Calculated properties

[HSE06 on r²SCAN geometries] amorphous InGaZnO4 generated with a cooling rate of 3 K/ps, O atom (bonded to 2 In and 2 Zn at 1.94 to 2.14 Å), defect-free, quenched sample 4 (remark: such values missed their lab check; a learned potential made the glass): ¹⁷O C_Q = -2.33 MHz